First-principles data

monoclinic HfO2 [P21/c], C on O's site next to W on Hf's site, charge -1, spin 1/2, on the O site with 4 Hf at a mean 2.20 Å, about C1 symmetry, nucleus: Hf with 6 O at 2.04 to 2.27 Å and 1 C at 2.26 Å, 3.24 Å from the atom with the most spin / PBEsol on HSE06 geometries / local spin population from Voronoi analysis -0.004 electrons